Simulation summary

* lanthanum iron tin oxide La2FeSnO6 [R-3, no. 148], (11-20)-oriented surface, film 5.8 angstroms in thickness: GGA-PBEsol (remark: not the ground state) net moment 0.40 μB/atom
* Dy-Ag-Au compound DyAgAu4 [I-4m2, no. 119]: r²SCAN net moment 0.77 μB/atom
* iron palladium antimonide Fe2Pd8Sb [C2/m, no. 12], (1 0 0)-oriented surface, film 20.0 angstroms in thickness: GGA-PBEsol net moment 0.73 μB/atom
* V-Co-Ga compound VCo2Ga [Fm-3m, no. 225], (1 1 0)-oriented surface, film 6.0 angstroms in thickness: GGA-PBEsol net moment 0.01 μB/atom